Calculated properties

1. monoclinic hafnium dioxide, Tc at the Hf position, charge 0, spin 3/2, about C1 symmetry, nucleus: O with 1 Tc at 1.97 Å and 2 Hf at 2.08 to 2.09 Å, 1.97 Å from the atom with the most spin: DD-PBE0 on HSE06 geometries isotropic part of the ¹⁷O hyperfine tensor -1.10 MHz, electron–nuclear dipolar coupling constant T for ¹⁷O (A∥ = A_iso + 2T) 2.93 MHz, oxygen-17 quadrupole coupling constant (QCC) -3.15 MHz, spin density integrated over the atom's Voronoi cell 0.074 electrons
2. α-Al2O3, Re_{Al}, charge +2, spin 1, about C1 symmetry, nucleus: O with 3 Al at 1.88 to 2.05 Å and 1 Re at 1.95 Å, 1.95 Å from the atom with the most spin: PBEsol on HSE06 geometries isotropic part of the ¹⁷O hyperfine tensor -0.68 MHz, electron–nuclear dipolar coupling constant T for ¹⁷O (A∥ = A_iso + 2T) 5.07 MHz, oxygen-17 quadrupole coupling constant (QCC) -2.62 MHz, spin density integrated over the atom's Voronoi cell 0.140 electrons